Computed values

With r2SCAN+rVV10, we obtain for a (110)-oriented Ca2Ni3O8 surface [C2/m] (15.0 Å thick) a surface energy of 1.42 J/m2.
Calculations on the (101) surface of Ta5Nb4Pd [P4/mmm] (12.8 Å film) with HSE06 (remark: doubtful: it includes the strain energy of another functional's geometry) yield a surface energy of 2.62 J/m2.
With SCAN, we obtain for a (110)-oriented Pb2Sn2S3Se surface [P4mm] (14.7 Å thick) (remark: doubtful: it includes the strain energy of another functional's geometry) a surface energy of 0.20 J/m2.
With HSE06, we obtain for a (110)-oriented Sc3In2Te6 surface [C2/m] (5.9 Å thick) (remark: doubtful: it includes the strain energy of another functional's geometry) a surface energy of 0.39 J/m2.